Computed values

Compound & Space group & Functional & Heat of formation [eV per atom] \\
\hline
K2LiVO4 & P21/m & DFT (r2SCAN) & -2.44 \\